Computed values

[DFT-PBE] BiPb in No. 12: shortest Pb–neighbor distance in the first coordination shell = 3.155 Å, maximum first-shell bond length around lead = 3.412 Å